Simulation summary

According to RPBE//r2SCAN+rVV10, the reaction Ca(TMEDA)* + 2 F* → Ca vacancy + CaF2(TMEDA)(g) (TMEDA = tetramethylethylenediamine) at a top Ca atom (originally bonded to 7 F) on CaF2(111) (A = 1.52 nm² per surface cell) (remark: not checked against measurements) has a desorption energy of the etch product of 3.12 eV.
According to HSE06-D3(BJ)//r2SCAN+rVV10, the reaction Co(hfac)* + F* → Co vacancy + CoF(hfac)(g) at a top Co atom (originally bonded to 5 F) on CoF2(110) (A = 1.25 nm² per surface cell) (remark: not checked against measurements) has a desorption energy of the etch product of 3.94 eV.
At the RPBE//r2SCAN+rVV10 level, the reaction ZrBr2* + 2 F* → ZrF2Br2(g) at the added Zr atom (originally bonded to 6 F) on β-ZrF4(100) bearing one additional ZrF4 unit (A = 1.54 nm² per surface cell) (remark: not checked against measurements) shows a desorption energy of the etch product of -1.07 eV.
At the ωB97M-V//r2SCAN+rVV10 level, the reaction Zr(dmae)2* + 2 F* → ZrF2(dmae)2(g) (dmae = 2-dimethylaminoethoxide) at the added Zr atom (originally bonded to 6 F) on β-ZrF4(100) with one added ZrF4 unit (1.54 nm² cell) (remark: not checked against measurements) shows a desorption energy of the etch product of 3.55 eV.
According to RPBE//r2SCAN+rVV10, the reaction Al(CF3COO)* + 2 F* → AlF2(CF3COO)(g) at the added Al atom (originally bonded to 5 F) on α-AlF3(01-12) with one added AlF3 unit (1.92 nm² cell) (remark: not checked against measurements; a state may be metastable) has a desorption energy of the etch product of 1.42 eV.
According to rev-vdW-DF2//r2SCAN+rVV10, the reaction LaBr2* + Cl* → La vacancy + LaClBr2(g) at a top La atom (originally bonded to 8 Cl) on LaCl3(10-10) (A = 1.96 nm² per surface cell) (remark: not checked against measurements) has a desorption energy of the etch product of 4.56 eV.
According to RPBE//r2SCAN+rVV10, the reaction Cu(acac)* → Cu vacancy + Cu(acac)(g) at a top Cu atom (originally bonded to 3 Br) on CuBr(110) (1.78 nm² cell) (remark: not checked against measurements; the whole slab distorted, so it may not be the real surface) has a desorption energy of the etch product of 0.36 eV.
At the HSE06-D3(BJ)//r2SCAN+rVV10 level, the reaction Zr(OiPr)4* + 4 H* (on O) → Zr vacancy holding 4 H + Zr(OiPr)4(g) at a top Zr atom (originally bonded to 6 O) on bare monoclinic ZrO2(-111) (1.33 nm² cell) (remark: not checked against measurements; a state may be metastable; the last uptake includes an O atom's return to its site) shows a desorption energy of the etch product of 4.53 eV.
According to ωB97M-V//r2SCAN+rVV10, the reaction La(acnac)3* → La vacancy + La(acnac)3(g) (acnac = 4-iminopent-2-en-2-olate) at a top La atom (originally bonded to 9 F) on LaF3(0001) (A = 1.33 nm² per surface cell) (remark: not checked against measurements; a state may be metastable; crowded by its periodic images) has a desorption energy of the etch product of 5.02 eV.
According to ωB97M-V//r2SCAN+rVV10, the reaction HfH3* + F* → Hf vacancy + HfH3F(g) at a top Hf atom (originally bonded to 6 F) on amorphous HfOF2 (1.39 nm² cell) (remark: not checked against measurements; one site of one small amorphous model) has a desorption energy of the etch product of 4.04 eV.
According to r2SCAN+rVV10, the reaction Cu(acnac)2* → Cu vacancy + Cu(acnac)2(g) (acnac = 4-iminopent-2-en-2-olate) at a top Cu atom (originally bonded to 4 Cl) on CuCl2(001) (1.67 nm² cell) (remark: not checked against measurements; a lower magnetic state may exist; a state is an ion pair, not a neutral adsorbed molecule; a state may be metastable; an electron also moves, which the equation doesn't show; its electronic state is in doubt) has a desorption energy of the etch product of 2.03 eV.
According to HSE06-D3(BJ)//r2SCAN+rVV10, the reaction Sn(acnac)2* + 2 F* → Sn vacancy + SnF2(acnac)2(g) (acnac = 4-iminopent-2-en-2-olate) at a top Sn atom (originally bonded to 5 O and 1 F) on fluorinated (110) surface of rutile SnO2 bearing 9.3 F atoms per nm² (A = 1.29 nm² per surface cell) (remark: not checked against measurements; a state may be metastable; crowded by its periodic images; sensitive to the slab's thickness) has a desorption energy of the etch product of 3.90 eV.
According to HSE06-D3(BJ)//r2SCAN+rVV10, the reaction In(CH3COO)3* → In vacancy + In(CH3COO)3(g) at a top In atom (originally bonded to 3 O and 3 F) on fluorinated bixbyite In2O3(111), with 3.4 F per nm² (1.78 nm² cell) (remark: not checked against measurements; a state may be metastable) has a desorption energy of the etch product of 5.33 eV.
At the ωB97M-V//r2SCAN+rVV10 level, the reaction Ga(dmae)* + 2 F* → Ga vacancy + GaF2(dmae)(g) (dmae = 2-dimethylaminoethoxide) at a top Ga atom (originally bonded to 5 F) on 5-coordinated surface site of GaF3 (01-12) (A = 2.01 nm² per surface cell) (remark: not checked against measurements) shows a desorption energy of the etch product of 5.06 eV.